Compound & Symmetry & Functional & Result \\
\hline
ZnAl$_2$ & No. 164 & phonons alone in r2SCAN, at 300 K & electron mean free path λ at room temperature (r2SCAN, with any SOC correction) 17.4 nm; phonon-limited electrical resistivity at room temperature 3.73 micro-ohm cm \\
Ta$_2$Se & No. 129 & the Boltzmann equation for a metal (on r2SCAN's electron-phonon coupling, with PBEsol's spin-orbit correction) & electron mean free path λ at room temperature (r2SCAN, with any SOC correction) 2.3 nm; ρ$_{ph}$(300 K) from r2SCAN with any SOC correction 198.54 micro-ohm cm; electrical resistivity of a square nanowire 8 nm wide at room temperature (r2SCAN, with any SOC correction) 183.2 micro-ohm cm; Drude momentum relaxation time of electrons at room temperature in r2SCAN, with any spin-orbit coupling correction included 5.4 fs; resistivity along the most resistive direction divided by that along the least resistive (r²SCAN, any spin-orbit correction included) 3.29; phonon-limited resistivity at room temperature along the most conductive direction (r2SCAN, with any spin-orbit correction) 152.47 micro-ohm cm \\
W2AlB2 & P4/mbm & the Boltzmann equation for a metal (on r2SCAN's electron-phonon coupling, with PBEsol's spin-orbit correction) & electron mean free path λ at room temperature (r2SCAN, with any SOC correction) 8.6 nm; ρ$_{ph}$(300 K) from r2SCAN with any SOC correction 16.41 micro-ohm cm; electrical resistivity of a square nanowire 8 nm wide at room temperature (r2SCAN, with any SOC correction) 19.0 micro-ohm cm; Drude momentum relaxation time of electrons at room temperature in r2SCAN, with any spin-orbit coupling correction included 14.8 fs; maximum-to-minimum directional resistivity ratio 2.49; e-ph-limited resistivity at room temperature, minimised over current direction 9.86 micro-ohm cm \\
Nb4GaC2 & Cmcm & phonons alone in r2SCAN, at 300 K & electron mean free path λ at room temperature (r2SCAN, with any SOC correction) 4.6 nm; ρ$_{ph}$(300 K) from r2SCAN with any SOC correction 44.76 micro-ohm cm \\
zirconium monoboride & No. 166 & phonons alone in r2SCAN, at 300 K & electron mean free path λ at room temperature (r2SCAN, with any SOC correction) 11.0 nm; ρ$_{ph}$(300 K) from r2SCAN with any SOC correction 17.28 micro-ohm cm \\
InSnO2 & R-3m & the Boltzmann equation for a metal (on r2SCAN's electron-phonon coupling, with PBEsol's spin-orbit correction) & electron mean free path λ at room temperature (r2SCAN, with any SOC correction) 17.1 nm; ρ$_{ph}$(300 K) from r2SCAN with any SOC correction 16.16 micro-ohm cm; electrical resistivity of a square nanowire 8 nm wide at room temperature (r2SCAN, with any SOC correction) 22.6 micro-ohm cm; Drude momentum relaxation time of electrons at room temperature in r2SCAN, with any spin-orbit coupling correction included 9.3 fs; maximum-to-minimum directional resistivity ratio 7.74; e-ph-limited resistivity at room temperature, minimised over current direction 11.47 micro-ohm cm \\
Pd$_5$CdAs & No. 123 & phonons alone in r2SCAN, at 300 K & electron mean free path λ at room temperature (r2SCAN, with any SOC correction) 18.8 nm; phonon-limited electrical resistivity at room temperature 8.61 micro-ohm cm \\
Ta$_6$C$_3$N & No. 146 & the Boltzmann equation for a metal (on r2SCAN's electron-phonon coupling, with PBEsol's spin-orbit correction) & electron mean free path λ at room temperature (r2SCAN, with any SOC correction) 2.6 nm; ρ$_{ph}$(300 K) from r2SCAN with any SOC correction 84.74 micro-ohm cm; electrical resistivity of a square nanowire 8 nm wide at room temperature (r2SCAN, with any SOC correction) 102.7 micro-ohm cm; Drude transport lifetime τ$_{tr}$ at room temperature 6.21 fs; resistivity along the most resistive direction divided by that along the least resistive (r²SCAN, any spin-orbit correction included) 1.05; phonon-limited resistivity at room temperature along the most conductive direction (r2SCAN, with any spin-orbit correction) 81.92 micro-ohm cm \\
Sc$_5$Se$_6$ & No. 12 & phonons alone in r2SCAN, at 300 K & electron mean free path λ at room temperature (r2SCAN, with any SOC correction) 5.5 nm; ρ$_{ph}$(300 K) from r2SCAN with any SOC correction 37.45 micro-ohm cm \\
Ca$_2$ScNi$_7$P$_3$ & No. 119 & phonons alone in r2SCAN, at 300 K & electron mean free path λ at room temperature (r2SCAN, with any SOC correction) 5.5 nm; phonon-limited electrical resistivity at room temperature 41.67 micro-ohm cm \\
Li$_8$CaZn$_4$ & No. 139 & phonons alone in r2SCAN, at 300 K & electron mean free path λ at room temperature (r2SCAN, with any SOC correction) 8.2 nm; phonon-limited electrical resistivity at room temperature 14.30 micro-ohm cm \\
Sc$_4$BiS$_2$ & No. 63 & the Boltzmann equation for a metal (on r2SCAN's electron-phonon coupling, with PBEsol's spin-orbit correction) & electron mean free path λ at room temperature (r2SCAN, with any SOC correction) 4.9 nm; phonon-limited electrical resistivity at room temperature 77.89 micro-ohm cm; electrical resistivity of a square nanowire 8 nm wide at room temperature (r2SCAN, with any SOC correction) 77.5 micro-ohm cm; Drude momentum relaxation time of electrons at room temperature in r2SCAN, with any spin-orbit coupling correction included 14.7 fs; resistivity along the most resistive direction divided by that along the least resistive (r²SCAN, any spin-orbit correction included) 1.86; phonon-limited resistivity at room temperature along the most conductive direction (r2SCAN, with any spin-orbit correction) 58.97 micro-ohm cm \\
AuSb$_3$ & No. 166 & the Boltzmann equation for a metal (on r2SCAN's electron-phonon coupling, with PBEsol's spin-orbit correction) & electron mean free path λ at room temperature (r2SCAN, with any SOC correction) 4.8 nm; ρ$_{ph}$(300 K) from r2SCAN with any SOC correction 20.72 micro-ohm cm; electrical resistivity of a square nanowire 8 nm wide at room temperature (r2SCAN, with any SOC correction) 32.1 micro-ohm cm; Drude momentum relaxation time of electrons at room temperature in r2SCAN, with any spin-orbit coupling correction included 3.3 fs; resistivity along the most resistive direction divided by that along the least resistive (r²SCAN, any spin-orbit correction included) 1.17; phonon-limited resistivity at room temperature along the most conductive direction (r2SCAN, with any spin-orbit correction) 18.76 micro-ohm cm \\
LaMg$_4$Ni & No. 51 & phonons alone in r2SCAN, at 300 K & electron mean free path λ at room temperature (r2SCAN, with any SOC correction) 4.6 nm; phonon-limited electrical resistivity at room temperature 42.46 micro-ohm cm \\
La$_2$PbSi$_2$ & No. 65 & the Boltzmann equation for a metal (on r2SCAN's electron-phonon coupling, with PBEsol's spin-orbit correction) & electron mean free path λ at room temperature (r2SCAN, with any SOC correction) 4.4 nm; phonon-limited electrical resistivity at room temperature 52.85 micro-ohm cm; electrical resistivity of a square nanowire 8 nm wide at room temperature (r2SCAN, with any SOC correction) 41.5 micro-ohm cm; Drude momentum relaxation time of electrons at room temperature in r2SCAN, with any spin-orbit coupling correction included 7.8 fs; resistivity along the most resistive direction divided by that along the least resistive (r²SCAN, any spin-orbit correction included) 2.87; phonon-limited resistivity at room temperature along the most conductive direction (r2SCAN, with any spin-orbit correction) 32.79 micro-ohm cm \\
MgNiSi2 & P21/m & phonons alone in r2SCAN, at 300 K & electron mean free path λ at room temperature (r2SCAN, with any SOC correction) 11.5 nm; phonon-limited electrical resistivity at room temperature 12.60 micro-ohm cm \\